Computed values

Formula, Space group, Functional, Volume [Å³/atom]
SiGe7, "P-43m, cubic", LDA, 21.9